Compound & Symmetry & Functional & Remark & Formation energy [eV per atom] & observed \\
\hline
HfSnSe2Te2 & Cm & r2SCAN+D3(BJ) & - & -0.74 & - \\
Au₈Al & C2/m, monoclinic & PBEsol & - & -0.12 & - \\
FrRbK₂Cl₄ & P2/m, monoclinic & r2SCAN & - & -2.18 & - \\
ZrI₂ & R3m, rhombohedral & r2SCAN+D3(BJ) & - & -1.27 & ZrI2 (phase not stated): formation enthalpy = -259 kJ/mol (298 K) \\
XeF₂ & Fm3̄m, cubic & r2SCAN+D4 & doubtful: a missing or small moment may come from starting with too little spin, or none & 0.28 & XeF2 (solid, I4/mmm): formation enthalpy = -39.2 kcal/mol (298 K) \\
Hg₃Mg₃SSe₅ & P3m1, trigonal & PET-MAD-S 1.6 (machine-learned potential) & - & -0.85 & - \\
Y2Ag2Cd3 & C2/m & r2SCAN+rVV10 & - & -0.32 & - \\
HgTiPt6 & P4/mmm & vdW-DF-cx & doubtful: it includes the strain energy of another functional's geometry & -0.57 & - \\
Zn3SSe2 & P3m1 & AM05 & doubtful: it includes the strain energy of another functional's geometry & -0.59 & - \\
SiSe₂ & C222₁, orthorhombic & PBEsol+D3(BJ) & - & -0.22 & SiSe2 (phase not stated): formation enthalpy = -177.6 kJ/mol, or -0.6136 eV/atom (single crystal, 298.15 K, fluorine combustion calorimetry) \\
MoZrSeTe₃ & P3m1, trigonal & HSE06 & doubtful: it includes the strain energy of another functional's geometry & -0.69 & - \\
GdAgS₂ & I4₁md, tetragonal & PET-OMat-S (machine-learned potential) & - & -1.33 & - \\
Zr₃Pt₄As₄ & I4̄2m, tetragonal & PET-OMat-S (machine-learned potential) & - & -0.79 & - \\
Li2SiTe3 & Imm2 & LDA & - & -0.48 & - \\
Pt₄Ni₃PdAu₄Al₄ & I4mm, tetragonal & PBEsol & - & -0.50 & - \\
VHfNbS₆ & R3, rhombohedral & r2SCAN+D3(BJ) & doubtful: it includes the strain energy of another functional's geometry & -1.39 & - \\